Calculated properties

At the r2SCAN+rVV10 level, antipolar orthorhombic (Pbca) ZrO2 with La on 6.25% of the cation sites and Nb on 6.25% of the cation sites (clamped to the polar phase's (001) plane at +2% biaxial strain, in its own lowest orientation, one quasi-random Zr28La2Nb2O64 cell) shows an ECN(O) of 3.3 and a mean bond length at O sites of 2.159 angstrom.